Relaxed structures from a DFT study of Sb at the coincidence interface of Cu(111) with bcc Ta(110)

They can include metastable forms and reference structures, such as a clean host or a free molecule. Learned potentials proposed many of the starting structures, and made any amorphous part.

A periodic cell (Cu97SbTa40), relaxed in r2SCAN with the first 24 atoms held:
138
Lattice="7.5846 4.379 0 -2.5282 8.7579 0 0.9129 1.7468 23.9855" pbc="T T T"
Ta 0.338 3.872 20.048
Ta 3.619 4.77 20.002
Ta 6.896 5.652 20.015
Ta 4.634 7.392 20.05
Ta -0.975 8.268 20.037
Ta 0.043 10.903 19.997
Ta 3.338 11.817 20.033
Ta 1.357 6.507 20.109
Ta 2.33 9.189 20.098
Ta 5.619 10.016 20.083
Cu 1.108 2.26 22.237
Cu 2.27 4.449 22.222
Cu 5.094 4.63 22.236
Cu 1.385 11.192 22.22
Cu 3.554 6.615 22.31
Cu 6.22 6.824 22.319
Cu 0.084 9.008 22.298
Cu 5.026 13.202 22.303
Cu 4.904 8.844 22.408
Cu 3.815 10.988 22.425
Cu 6.289 11.154 22.401
Cu 7.389 9.021 22.455
Cu 1.112 6.769 22.619
Cu 2.482 8.844 22.604
Cu 2.814 2.077 0.329
Cu 0.257 2.031 0.401
Cu 4.071 4.233 0.391
Cu 6.596 4.222 0.38
Cu -0.966 8.658 0.367
Cu 2.812 10.797 0.407
Cu 5.357 10.823 0.448
Cu 1.529 4.194 0.491
Cu 2.808 6.364 0.543
Cu 5.316 6.406 0.493
Cu 1.535 8.637 0.501
Cu 4.079 8.583 0.503
Cu -1.025 4.23 0.585
Cu 0.251 6.449 0.601
Cu 1.566 1.321 2.447
Cu 0.279 3.478 2.537
Cu 2.832 3.494 2.483
Cu 5.356 3.491 2.459
Cu 4.073 5.659 2.534
Cu 6.618 5.674 2.478
Cu 2.778 7.853 2.547
Cu 4.062 10.048 2.507
Cu 1.543 10.077 2.497
Cu 5.35 12.259 2.469
Cu -1.018 5.676 2.6
Cu 1.525 5.66 2.579
Cu 5.306 7.847 2.573
Cu 0.256 7.891 2.566
Cu 0.309 0.562 4.515
Cu 1.578 2.765 4.535
Cu 4.098 2.758 4.543
Cu 5.354 4.937 4.527
Cu 4.085 11.481 4.526
Cu 0.259 4.927 4.627
Cu 2.808 4.941 4.588
Cu -1.009 7.12 4.628
Cu 1.506 7.113 4.624
Cu 4.026 7.119 4.597
Cu 6.6 7.124 4.564
Cu 0.279 9.33 4.583
Cu 2.788 9.295 4.58
Cu 5.3 9.29 4.635
Cu 0.35 2.039 6.529
Cu 4.099 12.89 6.512
Cu 2.845 2.019 6.614
Cu 1.546 4.215 6.643
Cu 4.08 4.205 6.592
Cu 5.286 6.416 6.558
Cu 2.821 10.719 6.597
Cu 0.257 6.368 6.715
Cu 2.768 6.382 6.695
Cu 1.531 8.543 6.668
Cu 4.03 8.548 6.72
Cu -0.968 8.556 6.661
Cu 6.584 8.577 6.678
Cu 5.319 10.721 6.702
Cu 2.813 3.508 8.648
Sb 6.625 5.635 8.619
Cu 2.795 12.1 8.594
Cu 0.331 3.529 8.733
Cu 4.022 5.678 8.719
Cu 1.559 9.952 8.666
Cu -0.904 10.058 8.678
Cu -0.966 5.642 8.812
Cu 1.543 5.651 8.825
Cu 0.284 7.812 8.781
Cu 5.324 7.909 8.8
Cu 4.042 9.971 8.825
Cu 5.35 12.114 8.761
Cu 2.792 7.797 8.876
Cu 1.488 11.431 10.57
Cu 5.347 4.721 10.684
Cu 0.173 9.344 10.749
Cu 1.645 2.799 10.818
Cu 0.307 4.816 10.927
Cu 2.967 5.006 10.89
Cu 6.715 6.994 10.862
Cu -1.031 7.158 10.881
Cu 5.424 9.347 10.945
Cu 3.942 11.339 10.928
Cu 5.315 13.605 10.876
Cu 1.44 7.004 10.998
Cu 4.255 7.176 10.981
Cu 2.629 9.186 10.999
Ta 0.943 1.736 13.137
Ta 5.273 5.315 13.13
Ta 1.78 11.382 13.086
Ta 1.929 4.357 13.173
Ta -0.297 6.127 13.201
Ta 2.946 6.977 13.215
Ta 6.262 7.93 13.193
Ta 0.743 8.729 13.168
Ta 3.994 9.602 13.208
Ta 5.003 12.233 13.17
Ta 3.614 4.79 15.423
Ta 6.902 5.684 15.427
Ta -0.939 8.296 15.447
Ta 0.085 10.918 15.399
Ta 3.355 11.81 15.432
Ta 0.331 3.926 15.464
Ta 1.337 6.548 15.497
Ta 4.61 7.423 15.481
Ta 2.348 9.178 15.483
Ta 5.627 10.053 15.486
Ta 0.96 1.717 17.726
Ta 1.969 4.349 17.744
Ta 5.249 5.224 17.728
Ta 1.707 11.352 17.726
Ta -0.309 6.091 17.807
Ta 2.968 6.981 17.796
Ta 6.261 7.846 17.775
Ta 0.701 8.722 17.778
Ta 3.98 9.609 17.799
Ta 4.999 12.23 17.754

A slab (Cu98SbTa40), relaxed in r2SCAN with the first 24 atoms held:
139
Lattice="7.5846 4.379 0 -2.5282 8.7579 0 0 0 34.55" pbc="T T F"
Ta 2.571 2.145 13.294
Ta 0.338 3.872 13.345
Ta 3.619 4.77 13.299
Ta 6.896 5.652 13.312
Ta 4.634 7.392 13.348
Ta -0.975 8.268 13.334
Ta 3.338 11.817 13.331
Ta 1.357 6.507 13.406
Ta 2.33 9.189 13.396
Ta 5.619 10.016 13.38
Cu 1.108 2.26 15.534
Cu 3.913 2.434 15.518
Cu 2.27 4.449 15.52
Cu 5.094 4.63 15.534
Cu 7.554 4.444 15.601
Cu 3.554 6.615 15.607
Cu 6.22 6.824 15.617
Cu 0.084 9.008 15.596
Cu -1.296 6.775 15.698
Cu 4.904 8.844 15.705
Cu 3.815 10.988 15.722
Cu -0.196 4.642 15.753
Cu 1.112 6.769 15.916
Cu 2.482 8.844 15.901
Sb 6.89 5.65 4.336
Ta 1.042 1.736 6.449
Ta 6.253 7.813 6.443
Ta 5.002 12.242 6.442
Ta 4.212 2.535 6.513
Ta 1.984 4.382 6.514
Ta 5.155 5.182 6.45
Ta -0.337 6.079 6.481
Ta 2.956 6.991 6.523
Ta 0.712 8.683 6.521
Ta 4.006 9.597 6.481
Ta 2.595 2.141 8.73
Ta 0.309 3.91 8.712
Ta 3.6 4.777 8.732
Ta 6.891 5.65 8.671
Ta 1.317 6.525 8.744
Ta 4.613 7.415 8.726
Ta -0.944 8.26 8.724
Ta 2.352 9.151 8.742
Ta 5.627 10.027 8.718
Ta 3.359 11.767 8.708
Ta 0.956 1.704 11.018
Ta 4.238 2.579 11.035
Ta 1.956 4.341 11.038
Ta 5.241 5.215 11.021
Ta 4.999 12.222 11.05
Ta -0.32 6.074 11.09
Ta 2.969 6.976 11.076
Ta 6.255 7.831 11.059
Ta 0.699 8.702 11.075
Ta 3.991 9.6 11.082
Cu 3.726 3.844 17.624
Cu -0.076 1.615 17.683
Cu 2.477 1.67 17.66
Cu 1.169 3.799 17.704
Cu 6.256 3.813 17.702
Cu 4.982 6.001 17.691
Cu -1.31 8.218 17.736
Cu 2.443 5.965 17.789
Cu 3.728 8.139 17.84
Cu 6.231 8.173 17.793
Cu 2.458 10.407 17.786
Cu 5.001 10.359 17.796
Cu -0.106 5.995 17.875
Cu 1.171 8.217 17.881
Cu 1.206 0.914 19.778
Cu -0.06 3.079 19.809
Cu 2.473 3.102 19.762
Cu 4.987 3.107 19.794
Cu 3.735 5.273 19.797
Cu 6.262 5.281 19.782
Cu 1.183 9.68 19.844
Cu 3.71 9.65 19.847
Cu 4.984 11.851 19.805
Cu -1.353 5.256 19.877
Cu 1.192 5.259 19.85
Cu 2.447 7.449 19.873
Cu 4.989 7.444 19.851
Cu -0.092 7.467 19.877
Cu 1.206 2.369 21.861
Cu 3.725 2.378 21.875
Cu -0.073 4.544 21.906
Cu 2.466 4.551 21.878
Cu 4.996 4.56 21.868
Cu 7.522 4.559 21.862
Cu -1.351 6.738 21.907
Cu 1.182 6.734 21.917
Cu 3.72 6.733 21.902
Cu 6.258 6.739 21.886
Cu -0.077 8.939 21.895
Cu 2.447 8.931 21.907
Cu 4.972 8.921 21.912
Cu 3.718 11.126 21.88
Cu -0.062 1.63 23.94
Cu 2.461 1.634 23.946
Cu 1.198 3.817 23.949
Cu 3.728 3.822 23.945
Cu 6.254 3.822 23.94
Cu -0.079 6.003 23.968
Cu 2.455 6.003 23.961
Cu 4.99 6.006 23.953
Cu -1.338 8.199 23.954
Cu 1.186 8.196 23.965
Cu 3.714 8.192 23.966
Cu 6.247 8.193 23.962
Cu 2.455 10.39 23.953
Cu 4.977 10.384 23.962
Cu 1.194 0.904 26.007
Cu -0.071 3.091 26.009
Cu 2.459 3.094 26.008
Cu 4.987 3.094 26.007
Cu -1.342 5.278 26.021
Cu 1.189 5.279 26.017
Cu 3.721 5.282 26.013
Cu 6.253 5.282 26.005
Cu -0.077 7.469 26.02
Cu 2.451 7.468 26.021
Cu 4.981 7.468 26.018
Cu 1.191 9.661 26.014
Cu 3.715 9.658 26.018
Cu 4.982 11.85 26.012
Cu 1.193 2.366 28.049
Cu 4.985 4.555 28.049
Cu 7.512 4.555 28.05
Cu 3.72 2.366 28.051
Cu -0.075 4.553 28.057
Cu 2.456 4.554 28.053
Cu -1.34 6.743 28.06
Cu 1.188 6.742 28.061
Cu 3.718 6.743 28.059
Cu 6.248 6.744 28.052
Cu -0.074 8.934 28.056
Cu 2.452 8.933 28.06
Cu 4.98 8.932 28.06
Cu 3.718 11.123 28.054

A slab (Cu97SbTa40), relaxed in r2SCAN with the first 24 atoms held:
138
Lattice="7.5846 4.379 0 -2.5282 8.7579 0 0 0 34.55" pbc="T T F"
Ta 2.571 2.145 13.294
Ta 0.338 3.872 13.345
Ta 3.619 4.77 13.299
Ta 6.896 5.652 13.312
Ta 4.634 7.392 13.348
Ta -0.975 8.268 13.334
Ta 3.338 11.817 13.331
Ta 1.357 6.507 13.406
Ta 2.33 9.189 13.396
Ta 5.619 10.016 13.38
Cu 1.108 2.26 15.534
Cu 3.913 2.434 15.518
Cu 2.27 4.449 15.52
Cu 5.094 4.63 15.534
Cu 7.554 4.444 15.601
Cu 3.554 6.615 15.607
Cu 6.22 6.824 15.617
Cu 0.084 9.008 15.596
Cu -1.296 6.775 15.698
Cu 4.904 8.844 15.705
Cu 3.815 10.988 15.722
Cu -0.196 4.642 15.753
Cu 1.112 6.769 15.916
Cu 2.482 8.844 15.901
Ta 0.951 1.709 6.494
Ta 4.237 2.573 6.497
Ta 1.959 4.339 6.499
Ta 5.246 5.204 6.494
Ta -0.319 6.084 6.51
Ta 2.973 6.964 6.509
Ta 6.255 7.836 6.502
Ta 0.695 8.707 6.507
Ta 3.988 9.586 6.51
Ta 5 12.214 6.501
Ta 2.593 2.142 8.711
Ta 0.313 3.899 8.725
Ta 3.602 4.772 8.713
Ta 6.89 5.647 8.711
Ta 1.327 6.524 8.744
Ta 4.612 7.401 8.734
Ta -0.944 8.271 8.731
Ta 2.342 9.148 8.742
Ta 5.627 10.025 8.744
Ta 3.355 11.774 8.721
Ta 0.955 1.704 11.03
Ta 4.232 2.577 11.036
Ta 1.962 4.341 11.04
Ta 5.241 5.211 11.033
Ta -0.312 6.076 11.094
Ta 2.966 6.973 11.076
Ta 6.252 7.835 11.064
Ta 0.702 8.704 11.075
Ta 3.982 9.597 11.086
Ta 5.002 12.215 11.054
Cu 3.724 3.844 17.625
Cu -0.076 1.616 17.685
Cu 2.476 1.668 17.663
Cu 1.169 3.798 17.706
Cu 6.255 3.813 17.7
Cu 4.981 5.999 17.691
Cu -1.308 8.219 17.736
Cu 2.441 5.965 17.791
Cu 3.729 8.138 17.841
Cu 6.231 8.171 17.793
Cu 2.455 10.406 17.787
Cu 5.001 10.358 17.795
Cu -0.104 5.994 17.876
Cu 1.172 8.216 17.88
Cu 1.205 0.914 19.779
Cu -0.063 3.081 19.812
Cu 2.472 3.102 19.764
Cu 4.986 3.109 19.792
Cu 3.733 5.275 19.801
Cu 6.261 5.281 19.781
Cu 1.181 9.678 19.845
Cu 3.708 9.651 19.844
Cu 4.982 11.852 19.803
Cu -1.355 5.257 19.875
Cu 1.192 5.258 19.855
Cu 2.447 7.45 19.873
Cu 4.988 7.443 19.853
Cu -0.091 7.467 19.877
Cu 1.204 2.367 21.859
Cu 3.724 2.373 21.875
Cu -0.076 4.545 21.907
Cu 2.468 4.547 21.885
Cu 4.993 4.559 21.87
Cu 7.518 4.556 21.864
Cu -1.355 6.74 21.907
Cu 1.183 6.732 21.916
Cu 3.717 6.736 21.909
Cu 6.257 6.737 21.886
Cu -0.083 8.935 21.901
Cu 2.443 8.93 21.908
Cu 4.968 8.922 21.911
Cu 3.715 11.125 21.877
Cu -0.067 1.632 23.938
Cu 2.455 1.636 23.945
Cu 1.195 3.817 23.948
Cu 6.25 3.822 23.942
Cu 3.732 3.82 23.952
Cu -0.084 6.009 23.962
Cu 2.455 6.006 23.962
Cu 4.987 6.013 23.952
Cu -1.35 8.198 23.966
Cu 1.18 8.198 23.963
Cu 3.709 8.203 23.977
Cu 6.241 8.196 23.958
Cu 2.454 10.392 23.954
Cu 4.971 10.388 23.965
Cu 1.185 0.9 26.008
Cu -0.073 3.09 25.997
Cu 2.462 3.092 26.005
Cu 5 3.084 26.027
Cu -1.341 5.273 26.015
Cu 1.186 5.28 26.002
Cu 3.722 5.273 26.008
Cu 6.248 5.282 25.998
Cu -0.087 7.465 26.018
Cu 2.448 7.473 26.016
Cu 4.975 7.473 26.016
Cu 1.188 9.661 26.003
Cu 3.712 9.678 26.042
Cu 4.965 11.838 26.037
Cu 1.187 2.362 28.042
Cu -0.062 4.544 28.044
Cu 2.442 4.553 28.039
Cu 3.711 6.728 28.045
Cu 6.249 6.754 28.038
Cu -0.079 8.926 28.039
Cu 3.673 2.36 28.062
Cu 4.961 4.588 28.061
Cu 7.522 4.591 28.064
Cu -1.302 6.732 28.076
Cu 1.188 6.733 28.052
Cu 2.429 8.89 28.073
Cu 4.999 8.894 28.076
Sb 3.712 11.121 28.708

A slab (Cu97SbTa40), relaxed in r2SCAN with the first 24 atoms held:
138
Lattice="7.5846 4.379 0 -2.5282 8.7579 0 0 0 34.55" pbc="T T F"
Ta 2.571 2.145 13.294
Ta 0.338 3.872 13.345
Ta 3.619 4.77 13.299
Ta 6.896 5.652 13.312
Ta 4.634 7.392 13.348
Ta -0.975 8.268 13.334
Ta 3.338 11.817 13.331
Ta 1.357 6.507 13.406
Ta 2.33 9.189 13.396
Ta 5.619 10.016 13.38
Cu 1.108 2.26 15.534
Cu 3.913 2.434 15.518
Cu 2.27 4.449 15.52
Cu 5.094 4.63 15.534
Cu 7.554 4.444 15.601
Cu 3.554 6.615 15.607
Cu 6.22 6.824 15.617
Cu 0.084 9.008 15.596
Cu -1.296 6.775 15.698
Cu 4.904 8.844 15.705
Cu 3.815 10.988 15.722
Cu -0.196 4.642 15.753
Cu 1.112 6.769 15.916
Cu 2.482 8.844 15.901
Sb 2.342 9.15 4.347
Ta 4.231 2.559 6.435
Ta 2.973 6.991 6.444
Ta 0.934 1.738 6.508
Ta 1.976 4.35 6.467
Ta 5.225 5.203 6.465
Ta -0.344 6.048 6.526
Ta 6.272 7.814 6.517
Ta 0.606 8.682 6.465
Ta 4.076 9.618 6.468
Ta 5.021 12.258 6.518
Ta 2.593 2.157 8.703
Ta 0.322 3.902 8.726
Ta 3.601 4.775 8.685
Ta 6.88 5.649 8.712
Ta 1.329 6.518 8.732
Ta 4.611 7.39 8.726
Ta -0.945 8.276 8.75
Ta 2.342 9.15 8.704
Ta 3.349 11.786 8.707
Ta 5.626 10.024 8.763
Ta 0.958 1.71 11.028
Ta 4.235 2.573 11.032
Ta 1.973 4.344 11.035
Ta 5.229 5.211 11.028
Ta -0.305 6.077 11.092
Ta 2.963 6.98 11.072
Ta 6.25 7.833 11.063
Ta 0.7 8.707 11.063
Ta 3.982 9.595 11.075
Ta 4.994 12.217 11.052
Cu 3.727 3.844 17.625
Cu -0.077 1.614 17.684
Cu 2.477 1.67 17.659
Cu 1.17 3.798 17.704
Cu 6.256 3.814 17.703
Cu 4.982 6.002 17.69
Cu -1.31 8.218 17.737
Cu 2.444 5.966 17.79
Cu 3.728 8.141 17.842
Cu 6.232 8.174 17.793
Cu 2.458 10.407 17.788
Cu 5.001 10.359 17.796
Cu -0.105 5.995 17.877
Cu 1.172 8.217 17.882
Cu 1.207 0.914 19.778
Cu -0.059 3.08 19.807
Cu 2.475 3.102 19.763
Cu 4.989 3.107 19.798
Cu 3.738 5.274 19.797
Cu 6.262 5.281 19.783
Cu 1.183 9.68 19.846
Cu 4.984 11.851 19.808
Cu -1.354 5.257 19.878
Cu 1.194 5.26 19.851
Cu 4.989 7.446 19.851
Cu -0.092 7.467 19.878
Cu 2.448 7.45 19.875
Cu 3.709 9.652 19.851
Cu 1.208 2.367 21.86
Cu 3.727 2.376 21.88
Cu -0.071 4.542 21.902
Cu 2.471 4.551 21.877
Cu 4.998 4.56 21.873
Cu 7.521 4.557 21.864
Cu -1.351 6.736 21.911
Cu 1.184 6.733 21.917
Cu 3.722 6.736 21.903
Cu 6.26 6.74 21.883
Cu -0.079 8.936 21.897
Cu 2.446 8.932 21.911
Cu 4.973 8.924 21.916
Cu 3.719 11.126 21.89
Cu -0.063 1.629 23.936
Cu 2.461 1.63 23.947
Cu 1.204 3.817 23.943
Cu 3.734 3.82 23.947
Cu 6.255 3.82 23.953
Cu -0.079 6 23.965
Cu 2.46 6.004 23.957
Cu 4.993 6.009 23.952
Cu -1.344 8.194 23.956
Cu 1.183 8.195 23.966
Cu 3.713 8.199 23.969
Cu 6.249 8.195 23.96
Cu 2.458 10.391 23.965
Cu 4.973 10.385 23.977
Cu 1.195 0.9 25.997
Cu -0.066 3.093 26
Cu 2.463 3.094 25.999
Cu 5.006 3.085 26.043
Cu -1.35 5.284 26.021
Cu 1.192 5.281 26.009
Cu 3.722 5.279 26.003
Cu 6.254 5.276 26.006
Cu -0.08 7.471 26.011
Cu 2.455 7.469 26.014
Cu 4.98 7.472 26.008
Cu 1.201 9.665 26.015
Cu 3.715 9.683 26.058
Cu 4.961 11.839 26.051
Cu -0.058 0.2 28.021
Cu 1.191 2.374 28.049
Cu 3.7 2.363 28.022
Cu 2.459 4.553 28.048
Cu 4.975 4.578 28.02
Cu -1.315 6.744 28.03
Cu 2.438 8.912 28.033
Cu 4.995 8.911 28.032
Cu -0.073 4.553 28.052
Cu 1.193 6.735 28.062
Cu 3.715 6.749 28.059
Cu 6.252 6.741 28.052
Cu -0.075 8.933 28.055
